First-principles data

When monoclinic Ru<sub>2</sub>PtNiGe<sub>4</sub> (Pm, no. 6) (uniaxially strained by +2% along [100], zero transverse strain) is calculated with DFT-PBEsol, the calculated band gap E<sub>g</sub> is 0.00 eV.
We ran PW91 on cubic TiNbRu<sub>2</sub> (Fm-3m, no. 225) and found that its calculated band gap E<sub>g</sub> is 0.00 eV.
We ran HSEsol on orthorhombic LiNb<sub>2</sub>O<sub>5</sub> (Pnma, no. 62) (at the lattice parameters of LiV<sub>2</sub>O<sub>5</sub>) (remark: doubtful: a missing or small moment may come from starting with too little spin, or none) and found that its calculated band gap E<sub>g</sub> is 0.00 eV.
We ran DFT-PBE on α-CaF<sub>2</sub> and found that its calculated band gap E<sub>g</sub> is 7.13 eV. When it is measured, the band gap is 12.5 eV.